| formula | space group | case | theory | remark | surface formation energy [J m-2] |
|---|---|---|---|---|---|
| CaNbO3 | Pnma | (210) surface | DFT (r2SCAN) | - | 1.4 |
| La12 Se28 Sn5 (1 0 1) | P1 | - | r2SCAN+rVV10 | - | 0.7 |
| Mg2HgSe3 | Cc | (13-3) surface | r2SCAN+rVV10 | - | 0.5 |
| As1 Cl4 Cs10 N1 S8 (1 1 0) | Imm2 | - | DFT (r2SCAN) | may be polar | 0.0 |
| CuCd2GaS4 | I-42m | (101) surface | DFT (r2SCAN) | - | 0.5 |
| Ag1 Ga1 Mg1 Se3 (1 1 2) | Cm | - | DFT (r2SCAN) | - | 0.4 |
| Nb8 Rh1 (5-1-43) | R-3 | - | DFT (r2SCAN) | - | 2.6 |
| F32 Hg7 Ni1 Rb16 (0 0 1) | Pmmm | - | DFT (r2SCAN) | - | 0.2 |
| Ge3 Ni5 (0 1 1) | C2/c | no spin | DFT (r2SCAN) | - | 1.6 |
| Sr3Ga2P4 | C2/c | (101) surface | r2SCAN+rVV10 | - | 0.6 |
| Au1 Ge1 La1 (11-24) | P6_3mc | - | DFT (r2SCAN) | - | 1.1 |
| Hg1 In4 Te3 (1 0 0) | P-43m | - | r2SCAN+rVV10 | - | 0.4 |
| NbMo4Si3 | I4/mcm | (001) surface | DFT (r2SCAN) | - | 2.2 |
| As3 Cd2 Ge2 P1 (1 1 0) | C2 | - | DFT (r2SCAN) | - | 0.7 |
| Cu1 Pb1 Tm1 (10-12) | P6_3mc | - | DFT (r2SCAN) | - | 1.1 |
| calcium metagermanate garnet (1 0 0) | - | - | DFT (r2SCAN) | - | 2.1 |
| C3 Cr2 V2 (2 0 1) | C2/m | no spin | DFT-PBEsol | - | 2.5 |
| Nb8 O48 Sb7 Sc1 Ti8 (1 -1 0) | P1 | - | DFT (r2SCAN) | - | 0.8 |
| Bi11CrF36 | C2 | (11-1) surface | DFT-PBEsol | perhaps lowered by a distortion | 0.4 |
| LaNi2SbAs | P4/nmm | (100) surface, no spin | DFT (r2SCAN) | - | 1.0 |
| Hf1 S1 Se1 (11-20) | P3m1 | - | r2SCAN+D4 | - | 0.9 |
| As3 Eu2 Zn2 (0 0 1) | C2/m | - | r2SCAN+rVV10 | - | 0.8 |
| Ag3 Li3 Sn1 (10-10) | P6_3/m | - | r2SCAN+rVV10 | - | 0.9 |
| Ca3 Mg1 O4 (0 1 0) | Cmmm | - | DFT (r2SCAN) | - | 0.8 |